Computed values

| compound | space group | theory | remark | highest Γ-point phonon frequency [cm⁻¹] |
|---|---|---|---|---|
| tetragonal LiPbN | P4₂/mmc | PET-MAD-S 1.6 (machine-learned potential) | without LO-TO splitting | 730 |
| tetragonal GeSn₂ | I4̄m2 | GFN1-xTB (tight binding) | without LO-TO splitting | 226 |